Simulation summary

## N-doped Sc3Si5(11-20)/Si(001) interface (N on Si site), impurity sheet density 1.12×10¹⁴ cm⁻²
HSE06 hybrid DFT results
remark: another sort of site lies lower; an idealized interface; the same calculation in r2SCAN failed its lab check
energy relative to the main interface site (in place of Si, in the third atomic layer of Si): 1.01 eV
energy relative to the main interface site (as an interstitial, in the interface): -0.84 eV
energy relative to the main interface site (in place of Si, in the interface): 0.00 eV
energy relative to the main interface site (in place of Si, in the interior of Sc3Si5): 0.16 eV

## Hf_Si at the SiO2/4H-SiC(0001) interface, impurity sheet density 1.74×10¹⁴ cm⁻²
r2SCAN meta-GGA results
remark: a nearly equal site gives another shift; energies inside the oxide are probably several eV too high; an idealized interface; this method failed its lab check
energy relative to the main interface site (in place of Si, in the interior of 4H-SiC): 3.20 eV
energy relative to the main interface site (in place of Si, in the fifth atomic layer of 4H-SiC): 3.16 eV
energy relative to the main interface site (in place of Si, in the third atomic layer of 4H-SiC): 2.93 eV
energy relative to the main interface site (in place of Si, in the first atomic layer of 4H-SiC): 1.24 eV
energy relative to the main interface site (in place of Si, in the interface): 0.00 eV
energy relative to the main interface site (in place of Si, in the interior of SiO2): 0.89 eV

## nitrogen replacing carbon at the interface of TiC(111) with 4H-SiC(000-1), impurity sheet density 3.05×10¹⁴ cm⁻²
r2SCAN meta-GGA results
remark: a lone dopant may differ; an idealized interface; this method failed its lab check on Si and Ge
energy relative to the main interface site (in place of C, in the interior of 4H-SiC): 1.92 eV
energy relative to the main interface site (in place of C, in the fifth atomic layer of 4H-SiC): 1.84 eV
energy relative to the main interface site (in place of C, in the third atomic layer of 4H-SiC): 1.64 eV
energy relative to the main interface site (in place of C, in the first atomic layer of 4H-SiC): 1.48 eV
energy relative to the main interface site (in place of C, in the second atomic layer of TiC): 0.00 eV
energy relative to the main interface site (in place of C, in the interior of TiC): -0.58 eV

## Tl in place of Ge at the interface of GaAs on Ge(001), 1.55×10¹⁴ per cm²
HSE06 hybrid DFT results
energy relative to the main interface site (in place of Ge, in the interior of Ge): 0.62 eV
energy relative to the main interface site (in place of Ge, in the first atomic layer of Ge): 0.00 eV

## Be in place of Ge or Si at the interface of Si0.5Ge0.5 on Si(111), 1.95×10¹⁴ per cm²
r2SCAN meta-GGA results
remark: the alloy is an ordered stand-in
energy relative to the main interface site (in place of Si, in the second atomic layer of Si0.5Ge0.5): 0.00 eV
energy relative to the main interface site (in place of Ge, in the interior of Si0.5Ge0.5): -0.01 eV
energy relative to the main interface site (in place of Si, in the interior of Si0.5Ge0.5): -0.07 eV

## H as an interstitial at the interface of SiO2 on Si(110), graded model, 1.59×10¹⁴ per cm²
r2SCAN meta-GGA results
remark: another sort of site lies lower; energies inside the oxide are probably several eV too high; an idealized interface; this method failed its lab check
energy relative to the main interface site (as an interstitial, in the interior of Si): 0.70 eV
energy relative to the main interface site (in place of O, in the interface): -0.54 eV
energy relative to the main interface site (as an interstitial, in the interface): 0.00 eV
energy relative to the main interface site (in place of O, in the interior of SiO2): 1.29 eV
energy relative to the main interface site (as an interstitial, in the interior of SiO2): 1.33 eV

## Se substituting for Ge or Si at the NiSi0.5Ge0.5(010)/Si0.5Ge0.5(001) interface, impurity sheet density 1.62×10¹⁴ cm⁻²
r2SCAN meta-GGA results
remark: a nearly equal site gives another shift; an idealized interface; this method failed its lab check
energy relative to the main interface site (in place of Si, in the interior of Si0.5Ge0.5): 1.36 eV
energy relative to the main interface site (in place of Ge, in the interior of Si0.5Ge0.5): 1.23 eV
energy relative to the main interface site (in place of Si, in the seventh atomic layer of Si0.5Ge0.5): 1.26 eV
energy relative to the main interface site (in place of Ge, in the third atomic layer of Si0.5Ge0.5): 0.63 eV
energy relative to the main interface site (in place of Ge, in the second atomic layer of Si0.5Ge0.5): 0.19 eV
energy relative to the main interface site (in place of Ge, in the first atomic layer of Si0.5Ge0.5): 0.02 eV

## Sb in place of Ge at the interface of GeO2 on Ge(111), 1.79×10¹⁴ per cm²
HSE06 hybrid DFT results
remark: another sort of site lies lower; energies inside the oxide are probably several eV too high; an idealized interface; this method failed its lab check
energy relative to the main interface site (in place of Ge, in the interior of Ge): 0.08 eV
energy relative to the main interface site (in place of Ge, in the third atomic layer of Ge): 0.00 eV
energy relative to the main interface site (in place of O, in the interface): -0.20 eV
energy relative to the main interface site (in place of Ge, in the interior of GeO2): 1.33 eV

## Cl as an interstitial at the interface of NiSi2(110) on Si(110), 1.59×10¹⁴ per cm²
HSE06 hybrid DFT results
remark: another sort of site lies lower; an idealized interface; the same calculation in r2SCAN failed its lab check
energy relative to the main interface site (as an interstitial, in the interior of Si): 0.89 eV
energy relative to the main interface site (in place of Si, in the first atomic layer of Si): -0.97 eV
energy relative to the main interface site (as an interstitial, in the interface): 0.00 eV
energy relative to the main interface site (as an interstitial, in the interior of NiSi2): 3.32 eV

## C in place of Si at the interface of NiSi(212) on Si(001), 1.69×10¹⁴ per cm²
r2SCAN meta-GGA results
remark: another sort of site lies lower; the contact is strongly strained; an idealized interface; this method failed its lab check
energy relative to the main interface site (in place of Si, in the interior of Si): 0.33 eV
energy relative to the main interface site (in place of Si, in the seventh atomic layer of Si): 0.23 eV
energy relative to the main interface site (in place of Si, in the third atomic layer of Si): 0.00 eV
energy relative to the main interface site (as an interstitial, in the interface): 0.15 eV
energy relative to the main interface site (in place of Si, in the second atomic layer of Si): 0.19 eV
energy relative to the main interface site (in place of Si, in the first atomic layer of Si): 0.39 eV

## B substituting for Al or Ga at the Al0.5Ga0.5As/GaAs(001) interface, impurity sheet density 1.56×10¹⁴ cm⁻²
r2SCAN meta-GGA results
energy relative to the main interface site (in place of Ga, in the interior of GaAs): 0.00 eV
energy relative to the main interface site (in place of Ga, in the eighth atomic layer of GaAs): 0.00 eV
energy relative to the main interface site (in place of Ga, in the fourth atomic layer of GaAs): 0.00 eV
energy relative to the main interface site (in place of Ga, in the second atomic layer of GaAs): 0.02 eV
energy relative to the main interface site (in place of Ga, in the first atomic layer of Al0.5Ga0.5As): 0.07 eV
energy relative to the main interface site (in place of Al, in the first atomic layer of Al0.5Ga0.5As): 0.02 eV

## interstitial F at the Si0.75Ge0.25/Si(110) interface, impurity sheet density 1.19×10¹⁴ cm⁻²
HSE06 hybrid DFT results
remark: the alloy is an ordered stand-in
energy relative to the main interface site (as an interstitial, in the interior of Si): 0.04 eV
energy relative to the main interface site (as an interstitial, in the interface): 0.00 eV
energy relative to the main interface site (as an interstitial, in the interior of Si0.75Ge0.25): 0.01 eV

## O as an interstitial at the interface of CoSi2(111) on Si(111), type A, 1.95×10¹⁴ per cm²
r2SCAN meta-GGA results
remark: the contact is strongly strained; a lone dopant may differ; an idealized interface; this method failed its lab check
energy relative to the main interface site (as an interstitial, in the interior of Si): 0.25 eV
energy relative to the main interface site (as an interstitial, in the interface): 0.00 eV
energy relative to the main interface site (in place of Co, in the interior of CoSi2): 1.58 eV
energy relative to the main interface site (as an interstitial, in the interior of CoSi2): 1.58 eV

## Zn substituting for Ga at the Al(001)/GaAs(001) interface, As-terminated, impurity sheet density 1.56×10¹⁴ cm⁻²
r2SCAN meta-GGA results
remark: an idealized interface; this method failed its lab check on Si and Ge
energy relative to the main interface site (in place of Ga, in the interior of GaAs): 0.43 eV
energy relative to the main interface site (in place of Ga, in the sixth atomic layer of GaAs): 0.31 eV
energy relative to the main interface site (in place of Ga, in the fourth atomic layer of GaAs): 0.19 eV
energy relative to the main interface site (in place of Ga, in the second atomic layer of GaAs): 0.00 eV

## C substituting for As or P at the In0.5Ga0.5As/InP(001) interface, impurity sheet density 1.43×10¹⁴ cm⁻²
HSE06 hybrid DFT results
energy relative to the main interface site (in place of P, in the interior of InP): 0.26 eV
energy relative to the main interface site (in place of P, in the second atomic layer of InP): 0.12 eV
energy relative to the main interface site (in place of As, in the first atomic layer of In0.5Ga0.5As): 0.00 eV
energy relative to the main interface site (in place of As, in the interior of In0.5Ga0.5As): -0.09 eV

## B in place of Ge or Si at the interface of Ge on Si(111), 1.95×10¹⁴ per cm²
r2SCAN meta-GGA results
energy relative to the main interface site (in place of Ge, in the second atomic layer of Ge): 0.03 eV
energy relative to the main interface site (in place of Ge, in the interior of Ge): -0.11 eV

## O as an interstitial at the interface of C49-TiSi2(131) on Si(111), 1.3×10¹⁴ per cm²
r2SCAN meta-GGA results
remark: another sort of site lies lower; an idealized interface; this method failed its lab check
energy relative to the main interface site (as an interstitial, in the interior of Si): 0.67 eV
energy relative to the main interface site (as an interstitial, in the interface): 0.00 eV
energy relative to the main interface site (as an interstitial, in the interior of C49-TiSi2): 2.63 eV
energy relative to the main interface site (in place of Si, in the interior of C49-TiSi2): 2.44 eV

## In-doped NiGe(101)/Ge(111) interface (In on Ge site), impurity sheet density 1.79×10¹⁴ cm⁻²
r2SCAN meta-GGA results
remark: an idealized interface; this method failed its lab check
energy relative to the main interface site (in place of Ge, in the interior of Ge): 1.13 eV
energy relative to the main interface site (in place of Ge, in the sixth atomic layer of Ge): 1.08 eV
energy relative to the main interface site (in place of Ge, in the third atomic layer of Ge): 0.87 eV
energy relative to the main interface site (in place of Ge, in the first atomic layer of Ge): 0.72 eV
energy relative to the main interface site (in place of Ge, in the first atomic layer of NiGe): 0.00 eV
energy relative to the main interface site (in place of Ge, in the second atomic layer of NiGe): 0.31 eV

## substitutional Sb impurity (Ge or Si site) at the Si0.75Ge0.25-on-Si(110) interface, impurity sheet density 1.19×10¹⁴ cm⁻²
HSE06 hybrid DFT results
remark: the alloy is an ordered stand-in
energy relative to the main interface site (in place of Si, in the interior of Si): 0.01 eV
energy relative to the main interface site (in place of Si, in the first atomic layer of Si): 0.01 eV
energy relative to the main interface site (in place of Ge, in the first atomic layer of Si0.75Ge0.25): 0.00 eV
energy relative to the main interface site (in place of Ge, in the interior of Si0.75Ge0.25): 0.00 eV

## substitutional Ge on the Al, Ga or In site at the In0.5Al0.5As/In0.5Ga0.5As(001) heterointerface, impurity sheet density 1.44×10¹⁴ cm⁻²
HSE06 hybrid DFT results
energy relative to the main interface site (in place of In, in the interior of In0.5Ga0.5As): -0.01 eV
energy relative to the main interface site (in place of In, in the fourth atomic layer of In0.5Ga0.5As): 0.00 eV
energy relative to the main interface site (in place of In, in the second atomic layer of In0.5Ga0.5As): 0.01 eV
energy relative to the main interface site (in place of In, in the interior of In0.5Al0.5As): 0.08 eV

## interfacial boron impurity on silicon lattice sites, epitaxial NiSi2(111) on Si(111), type A, impurity sheet density 1.95×10¹⁴ cm⁻²
HSE06 hybrid DFT results
remark: a lone dopant may differ; an idealized interface; the same calculation in r2SCAN failed its lab check
energy relative to the main interface site (in place of Si, in the interior of Si): 0.37 eV
energy relative to the main interface site (in place of Si, in the third atomic layer of Si): 0.19 eV
energy relative to the main interface site (in place of Si, in the second atomic layer of Si): 0.00 eV
energy relative to the main interface site (in place of Si, in the first atomic layer of Si): -0.01 eV
energy relative to the main interface site (in place of Si, in the interior of NiSi2): 0.59 eV

## P-doped Er3Si5(0001)/Si(111) interface (P on Si site), impurity sheet density 1.3×10¹⁴ cm⁻²
HSE06 hybrid DFT results
remark: a lone dopant may differ; an idealized interface; the same calculation in r2SCAN failed its lab check
energy relative to the main interface site (in place of Si, in the interior of Si): 0.86 eV
energy relative to the main interface site (in place of Si, in the third atomic layer of Si): 0.72 eV
energy relative to the main interface site (in place of Si, in the second atomic layer of Er3Si5): 0.00 eV
energy relative to the main interface site (in place of Si, in the interior of Er3Si5): -0.03 eV

## Mg substituting for Ga or In at the In0.25Ga0.75As/GaAs(001) interface, impurity sheet density 1.56×10¹⁴ cm⁻²
HSE06 hybrid DFT results
energy relative to the main interface site (in place of Ga, in the interior of GaAs): 0.24 eV
energy relative to the main interface site (in place of Ga, in the second atomic layer of In0.25Ga0.75As): 0.00 eV
energy relative to the main interface site (in place of Ga, in the interior of In0.25Ga0.75As): -0.05 eV

## B-doped WSi2(110)/Si(111) interface (B on Si site), impurity sheet density 1.95×10¹⁴ cm⁻²
r2SCAN meta-GGA results
remark: the contact is strongly strained; a lone dopant may differ; an idealized interface; this method failed its lab check
energy relative to the main interface site (in place of Si, in the interior of WSi2): 1.60 eV

## Ti substituting for Si at the Si(001)/SiO2 interface (abrupt model), impurity sheet density 1.69×10¹⁴ cm⁻²
r2SCAN meta-GGA results
remark: another sort of site lies lower; energies inside the oxide are probably several eV too high; an idealized interface; this method failed its lab check
energy relative to the main interface site (in place of Si, in the interior of SiO2): 0.21 eV

## substitutional Bi on the Si site at the C49-TiSi2(021)/Si(110) interface, impurity sheet density 1.19×10¹⁴ cm⁻²
r2SCAN meta-GGA results
remark: the contact is strongly strained; an idealized interface; this method failed its lab check
energy relative to the main interface site (in place of Si, in the interior of Si): 1.60 eV
energy relative to the main interface site (in place of Si, in the fifth atomic layer of Si): 1.47 eV
energy relative to the main interface site (in place of Si, in the third atomic layer of Si): 1.15 eV
energy relative to the main interface site (in place of Si, in the first atomic layer of Si): 0.00 eV
energy relative to the main interface site (in place of Si, in the second atomic layer of C49-TiSi2): 0.64 eV
energy relative to the main interface site (in place of Si, in the interior of C49-TiSi2): 2.23 eV

## Cd substituting for Ga or In at the In0.5Ga0.5As/InP(001) interface, impurity sheet density 1.43×10¹⁴ cm⁻²
r2SCAN meta-GGA results
energy relative to the main interface site (in place of In, in the interior of In0.5Ga0.5As): 0.03 eV
energy relative to the main interface site (in place of Ga, in the interior of In0.5Ga0.5As): -0.08 eV

## Pt-for-Ni substitution at the NiGe/Ge interface, NiGe(001) ∥ Ge(001), impurity sheet density 1.03×10¹⁴ cm⁻²
r2SCAN meta-GGA results
remark: the contact is strongly strained; an idealized interface; this method failed its lab check
energy relative to the main interface site (in place of Ge, in the interior of Ge): 1.69 eV
energy relative to the main interface site (in place of Ni, in the fourth atomic layer of NiGe): 0.00 eV
energy relative to the main interface site (in place of Ni, in the fifth atomic layer of NiGe): 0.08 eV
energy relative to the main interface site (in place of Ni, in the interior of NiGe): 0.18 eV

## Zr in place of Mo at the interface of MoSi2(001) on Si(110), 1.59×10¹⁴ per cm²
HSE06 hybrid DFT results
remark: the contact is strongly strained; an idealized interface; the same calculation in r2SCAN failed its lab check
energy relative to the main interface site (in place of Mo, in the second atomic layer of MoSi2): 0.00 eV
energy relative to the main interface site (in place of Mo, in the interior of MoSi2): 2.04 eV

## substitutional Sn on the Al, Ga or In site at the In0.5Al0.5As/In0.5Ga0.5As(001) heterointerface, impurity sheet density 1.44×10¹⁴ cm⁻²
r2SCAN meta-GGA results
energy relative to the main interface site (in place of Al, in the first atomic layer of In0.5Al0.5As): 0.06 eV
energy relative to the main interface site (in place of Al, in the interior of In0.5Al0.5As): 0.12 eV
energy relative to the main interface site (in place of In, in the interior of In0.5Al0.5As): 0.09 eV

## Fe substituting for Ga or In at the In0.25Ga0.75As/GaAs(001) interface, impurity sheet density 1.56×10¹⁴ cm⁻²
r2SCAN meta-GGA results
energy relative to the main interface site (in place of Ga, in the interior of GaAs): 0.12 eV
energy relative to the main interface site (in place of Ga, in the seventh atomic layer of GaAs): 0.12 eV
energy relative to the main interface site (in place of Ga, in the third atomic layer of GaAs): 0.12 eV
energy relative to the main interface site (in place of Ga, in the first atomic layer of GaAs): 0.08 eV
energy relative to the main interface site (in place of In, in the second atomic layer of In0.25Ga0.75As): 0.15 eV
energy relative to the main interface site (in place of Ga, in the second atomic layer of In0.25Ga0.75As): 0.00 eV

## substitutional Sn on Ge or Si sites at the Ge/Si(001) interface, impurity sheet density 1.69×10¹⁴ cm⁻²
r2SCAN meta-GGA results
energy relative to the main interface site (in place of Ge, in the interior of Ge): 0.01 eV